DFT results

We ran LDA+SOC on BaPdAgGa in R3m and found that its computed band gap E_g is 0.00 eV.